Simulation summary

W4SiC2P (P-6m2) by PET-OMAD-S (machine-learned potential) => bulk modulus 232 GPa